Calculated properties

4H-SiC in P63mc, Ga on C's site, 4H polytype, hexagonal (h) C site, charge +1, 2 unpaired electrons; PBEsol (partly with r2SCAN force constants) + T-matrix (remark: not checked against measurements; the defect's scattering is probably a little low; a charged defect's resonance can depend on the cell's size; leaves out scattering by the defect's spin or reorientation; from a small supercell, whose images affect the defect strongly; sensitive to a small gap between the defect's levels); minimum resonant phonon-scattering frequency, sharp or broad, from the phase shifts δ(ω) 3.8 THz